DFT results

According to r2SCAN, wurtzite-derived BeCN₂ has a computed energy gap of 6.0 eV.